DFT results

r²SCAN gives GaIn6Mg (space group P4/mmm, no. 123) a compression modulus of 45 GPa.

r²SCAN gives Ti3NbSn2 (space group Cmmm) a ΔHf of -0.4 eV/atom.

r²SCAN gives ZnZr2 (space group I4/mcm, no. 140) a number of electrons in occupied 4d states per Zr atom of 3.3, a mean energy of the filled zirconium 4d states measured from the Fermi level of -1.20 eV, a number of electrons in occupied 3d states per Zn atom of 9.9 and a mean energy of the filled zinc 3d states measured from the Fermi level of -7.21 eV.

r²SCAN gives Au3Cu4Pd (space group Pmma, no. 51) a DOS at EF of 0.27 per eV per atom.

r2SCAN+rVV10 gives CeKCl5 (space group C2/c, no. 15) an energy offset of the second conduction band from the first of 0.00 eV, an effective mass (holes) of 6.2 mₑ, a hole density-of-states effective mass of 8.4 mₑ, a valence band effective density of states Nv at 300 K of 6.1e+20 cm^-3 and an energy separation ΔE to the next valence band of 0.01 eV.

r2SCAN+U gives NpSc2O6 (space group P4_2/mnm, no. 136) a ΔHf of -3.5 eV/atom.

r2SCAN+U predicts that ilmenite-type MnGeO3 has a Ge quadrupolar coupling magnitude of 7.34 MHz, a frequency of the uppermost Ge NQR line of 1.22 MHz, a main component Vzz of the EFG tensor at O of -7.11 ×10²¹ V/m², an asymmetry parameter η of the O EFG tensor of 0.65, an O quadrupolar coupling magnitude of 4.40 MHz and a frequency of the uppermost O NQR line of 1.23 MHz.

r²SCAN gives InPtNd (space group P-62m, no. 189) a L* of 77, a redness (a*) of -2, a b* of 5 and a CIELAB chroma C* of 5.

r²SCAN gives Rh3Mn2Si (space group Cmmm, no. 65) a main component Vzz of the EFG tensor at Si of -0.56 ×10²¹ V/m² and an asymmetry parameter η of the Si EFG tensor of 0.01.

r2SCAN+U predicts that Fe5Mn2Si8O24 (space group Pnnm, no. 58) has a saturation magnetisation μ_0M_s of 0.10 T.

HSE06 predicts that C9H14O4S (space group P-1, no. 2) has a calculated electronic band gap of 5.6 eV.

GW (G0W0@r2SCAN) gives Cd2TeSe (space group I-42d, no. 122) a calculated electronic band gap of 1.7 eV.

r²SCAN gives Au8In2Sn (space group Immm) a gold 5d density of states at the Fermi energy per eV per gold atom of 0.088, an indium 5s density of states at the Fermi energy per eV per indium atom of 0.12, an indium 5p density of states at the Fermi energy per eV per indium atom of 0.32, a tin 5s density of states at the Fermi energy per eV per tin atom of 0.085 and a tin 5p density of states at the Fermi energy per eV per tin atom of 0.50.

r²SCAN predicts that SnCuAsS4 (space group Imma, no. 74) has a C11 of 124 GPa, a C12 of 47.3 GPa, a C13 of 56.9 GPa, a C22 of 141 GPa, a C23 of 62.6 GPa and a C33 of 110 GPa.

r²SCAN gives NiNbP2 (space group P6_3/mmc, no. 194) an average net Bader charge per Nb atom of 1.25 e, an average net Bader charge per Ni atom of 0.20 e and an average net Bader charge per P atom of -0.72 e.

r²SCAN predicts that La2Pd3CuGe4 (space group P-4m2) has an average net Bader charge per La atom of 1.60 e, an average net Bader charge per Pd atom of -0.80 e, an average net Bader charge per Cu atom of -0.16 e and an average net Bader charge per Ge atom of -0.16 e.

r2SCAN+rVV10 gives C14H10O4N2 (space group P-1) a me* of 2.50 mₑ.

r2SCAN+rVV10 gives Ag3Ga3SiSe8 (space group P-4) an n-type DOS effective mass of 0.16 mₑ, an effective conduction band density of states (300 K) of 1.6e+18 cm^-3, an energy offset of the second conduction band from the first of 1.10 eV, an effective mass (holes) of 1.3 mₑ, a hole density-of-states effective mass of 4.9 mₑ and a valence band effective density of states Nv at 300 K of 2.7e+20 cm^-3.

r2SCAN shifted to the HSE06 gap gives Ba2Cu3ZnF14 (space group C2/c) a calculated absorption onset relative to the band gap of 0.00 eV, an energy at which direct absorption first reaches 10 per micrometre of 2.03 eV and an ideal PCE at 0.5 μm absorber thickness (direct transitions only) of 14.3 %.

r²SCAN predicts that Mn2WP12 (space group C2/c, no. 15) has a minimum Mn–P interatomic distance of 2.18 Å, a P–P nearest-neighbor distance of 2.18 Å and a minimum W–P interatomic distance of 2.49 Å.

r²SCAN gives La2Ir3PtGe4 (space group P-4m2) a number of electrons in occupied 5d states per Pt atom of 8.9, a mean energy of the filled platinum 5d states measured from the Fermi level of -4.07 eV, a number of electrons in occupied 4s states per Ge atom of 1.4, a mean energy of the filled germanium 4s states measured from the Fermi level of -9.34 eV, a number of electrons in occupied 4p states per Ge atom of 2.8 and a mean energy of the filled germanium 4p states measured from the Fermi level of -3.92 eV.

r²SCAN predicts that Ag3Mg9La (space group C2/m, no. 12) has a compression modulus of 51 GPa.

r²SCAN predicts that La2MgRh4Sb3 (space group P-4m2) has an ε2^inter(0.5 eV) of 58, an ε2^inter(0.75 eV) of 43, an ε2^inter(1 eV) of 28, an ε2^inter(1.25 eV) of 22, an ε2^inter(1.5 eV) of 15 and an ε2^inter(2 eV) of 15.

r2SCAN+U shifted to the HSE06 gap predicts that CrTmO4 (space group I4_122, no. 98) (remark: 4f levels left out) has a calculated absorption onset relative to the band gap of 0.40 eV, an energy at which direct absorption first reaches 10 per micrometre of 2.34 eV, an absorption coefficient at 589 nm from direct transitions of 0.00 per μm and an ideal PCE at 0.5 μm absorber thickness (direct transitions only) of 9.3 %.